Calculated properties

At the r²SCAN, against HSE06's band edges level, Sc at the Ti position in Ti3SnO8 (Immm) shows an EC − ED of 3.14 eV, an acceptor energy level EA measured from the top of the valence band of 0.24 eV and a min(ET − EV, EC − ET) for the deepest defect level of 0.24 eV.

According to r²SCAN, against HSE06's band edges, Mn on Ti's site in Sr2Ti3O8 (C2/m) has an EC − ED of 3.66 eV and an acceptor energy level EA measured from the top of the valence band of 3.46 eV.

At the r²SCAN, against HSE06's band edges level, an interstitial N atom in zinc silicate phase II shows an EC − ED of 2.76 eV, an acceptor energy level EA measured from the top of the valence band of 3.45 eV and a min(ET − EV, EC − ET) for the deepest defect level of 1.98 eV.

At the r²SCAN, against HSE06's band edges level, an interstitial H atom in FeGeSi30 (P1) shows an EC − ED of 1.02 eV, a min(ET − EV, EC − ET) for the deepest defect level of 0.30 eV, an acceptor energy level EA measured from the top of the valence band of 0.92 eV and a formation energy of H_i⁺ at the VBM of 0.43 eV.

According to r²SCAN, against HSE06's band edges, an interstitial Cu atom in Y2Si2O7 (yttrium pyrosilicate) (P21/m) has an EC − ED of 1.77 eV, an acceptor energy level EA measured from the top of the valence band of 5.30 eV and a min(ET − EV, EC − ET) for the deepest defect level of 1.77 eV.

At the r²SCAN, against HSE06's band edges level, N at the O position in La2O2(O2) (C2/m) shows an EC − ED of 3.30 eV, an acceptor energy level EA measured from the top of the valence band of 2.78 eV, a min(ET − EV, EC − ET) for the deepest defect level of 2.50 eV, a defect emission peak energy of 1.70 eV and a classical barrier for nonradiative carrier capture of 0.68 eV.

At the a hydrogen-like model (on r²SCAN+rVV10's band mass) level, an interstitial Li atom in Sc2Te3 (scandium(III) telluride) (Fddd) (remark: a hydrogen-like estimate) shows an EC − ED of 0.01 eV and a min(ET − EV, EC − ET) for the deepest defect level of 0.01 eV.

According to a hydrogen-like model (on r²SCAN's band mass), an interstitial Zn atom in ordered In0.5GaAl0.5O3 (C2/c) (remark: a hydrogen-like estimate) has an EC − ED of 0.04 eV and a min(ET − EV, EC − ET) for the deepest defect level of 0.15 eV.

According to r²SCAN, against HSE06's band edges, Cr on Ga's site in hexagonal Ga2S3 (P61) has an EC − ED of 2.48 eV, an acceptor energy level EA measured from the top of the valence band of 1.83 eV and a min(ET − EV, EC − ET) for the deepest defect level of 1.10 eV.

According to r²SCAN+rVV10, against HSE06's band edges, Mn on Te's site in Te3SeO8 (P-1) has an EC − ED of 2.98 eV, an acceptor energy level EA measured from the top of the valence band of 1.48 eV and a min(ET − EV, EC − ET) for the deepest defect level of 1.60 eV.

At the r²SCAN, against HSE06's band edges level, Fe on Ge's site in Ti3GeO8 (C222) shows an EC − ED of 2.40 eV.

According to r²SCAN, against HSE06's band edges, an interstitial F atom in ε-bismuth(III) oxide has an EC − ED of 2.48 eV, a min(ET − EV, EC − ET) for the deepest defect level of 0.79 eV and an acceptor energy level EA measured from the top of the valence band of 0.79 eV.

According to r²SCAN, against HSE06's band edges, interstitial N in YSc3O6 (P21/m) has an EC − ED of 2.08 eV, an acceptor energy level EA measured from the top of the valence band of 2.19 eV and a min(ET − EV, EC − ET) for the deepest defect level of 2.08 eV.

According to r²SCAN+rVV10, against HSE06's band edges, As at the Si position in SiSeS (P21/c) has an EC − ED of 2.43 eV, an acceptor energy level EA measured from the top of the valence band of 1.71 eV and a min(ET − EV, EC − ET) for the deepest defect level of 1.71 eV.

At the r²SCAN, against HSE06's band edges level, an interstitial Li atom in Bi12GeO20 (I23) shows an EC − ED of 0.16 eV and a min(ET − EV, EC − ET) for the deepest defect level of 0.16 eV.

According to r²SCAN+rVV10, against HSE06's band edges, vanadium at the In position in BaIn2Se4 (Fddd) has an EC − ED of 1.79 eV, an acceptor energy level EA measured from the top of the valence band of 2.24 eV and a min(ET − EV, EC − ET) for the deepest defect level of 0.88 eV.

According to r²SCAN+rVV10, against HSE06's band edges, Cd at the Sb position in ordered Sb2Se2.625S0.375 (P-1) has an EC − ED of 1.20 eV, an acceptor energy level EA measured from the top of the valence band of 0.28 eV and a min(ET − EV, EC − ET) for the deepest defect level of 0.28 eV.

At the r²SCAN, against HSE06's band edges level, the O self-interstitial in rocksalt magnesium oxide shows an EC − ED of 5.64 eV and a min(ET − EV, EC − ET) for the deepest defect level of 1.50 eV.

According to r²SCAN, against HSE06's band edges, Cr on Al's site in Zn2AlO2N (Cmc21) has an EC − ED of 0.22 eV and a min(ET − EV, EC − ET) for the deepest defect level of 1.04 eV.

According to a hydrogen-like model (on r²SCAN's band mass), interstitial H in MgTa2N4 (Cmcm) (remark: a hydrogen-like estimate) has an EC − ED of 0.00 eV and a min(ET − EV, EC − ET) for the deepest defect level of 0.00 eV.

According to a hydrogen-like model (on r²SCAN's band mass), interstitial Na in Ca3Mg2Cu2P4 (P-3m1) (remark: a hydrogen-like estimate) has an EC − ED of 0.03 eV and a min(ET − EV, EC − ET) for the deepest defect level of 0.03 eV.

At the r²SCAN, against HSE06's band edges level, Ir at the Sn position in Ca7SnN6 (Ibam) shows an EC − ED of 0.80 eV, an acceptor energy level EA measured from the top of the valence band of 2.00 eV and a min(ET − EV, EC − ET) for the deepest defect level of 0.96 eV.

At the r²SCAN, against HSE06's band edges level, Si at the S position in InS (indium monosulfide) (Pnnm) shows an EC − ED of 1.28 eV.

At the a hydrogen-like model (on r²SCAN's band mass) level, an interstitial Cu atom in ordered Ba0.5Sr0.5O (R-3m) (remark: a hydrogen-like estimate) shows an EC − ED of 0.01 eV.

At the r²SCAN, against HSE06's band edges level, Cr at the Si position in moissanite-6H (silicon carbide) shows an EC − ED of 2.39 eV, an acceptor energy level EA measured from the top of the valence band of 2.64 eV, a min(ET − EV, EC − ET) for the deepest defect level of 0.52 eV, a defect emission peak energy of 2.02 eV and a classical barrier for nonradiative carrier capture of 2.74 eV.

At the a hydrogen-like model (on r²SCAN's band mass) level, an interstitial Na atom in monoclinic strontium aluminate (remark: a hydrogen-like estimate) shows an EC − ED of 0.08 eV and a min(ET − EV, EC − ET) for the deepest defect level of 0.08 eV.

At the r²SCAN, against HSE06's band edges level, interstitial B in MgCdSi2P4 (I-4) shows an EC − ED of 0.65 eV.

According to r²SCAN, against HSE06's band edges, S at the N position in pyrite-type SiN2 has an EC − ED of 2.37 eV, an acceptor energy level EA measured from the top of the valence band of 4.43 eV and a min(ET − EV, EC − ET) for the deepest defect level of 2.37 eV.

At the r²SCAN, against HSE06's band edges level, an interstitial N atom in Bi2O2(SO4) (C2/c) shows an EC − ED of 2.38 eV, an acceptor energy level EA measured from the top of the valence band of 1.71 eV and a min(ET − EV, EC − ET) for the deepest defect level of 1.71 eV.

According to r²SCAN, against HSE06's band edges, interstitial Cd in Cu2HgSiTeS3 (Cm) has an EC − ED of 0.12 eV and a min(ET − EV, EC − ET) for the deepest defect level of 0.54 eV.

According to r²SCAN, against HSE06's band edges, an interstitial P atom in MgZn2S3 (Cmc21) has an EC − ED of 2.49 eV, an acceptor energy level EA measured from the top of the valence band of 2.26 eV and a min(ET − EV, EC − ET) for the deepest defect level of 1.57 eV.

At the r²SCAN, against HSE06's band edges level, an interstitial F atom in Zn2TiO4 (zinc orthotitanate) (Imma) shows an EC − ED of 2.04 eV, an acceptor energy level EA measured from the top of the valence band of 1.11 eV and a min(ET − EV, EC − ET) for the deepest defect level of 1.11 eV.